Computed values

compound	space group	functional	result
CuAu<sub>6</sub>	R-3m	r²SCAN	calculated band gap 0.0 eV
Fe<sub>4</sub>Co<sub>3</sub>Rh	P4/mmm	r²SCAN	nearest neighbours (Fe–Co) 2.47 Å; nearest neighbours (Fe–Rh) 2.52 Å
FeRhPd<sub>2</sub>	Pmmn	r²SCAN	net moment 1.3 μB/atom
Rb<sub>4</sub>IBr<sub>3</sub>	I4/mmm	r2SCAN+rVV10	volume 42 Å³/atom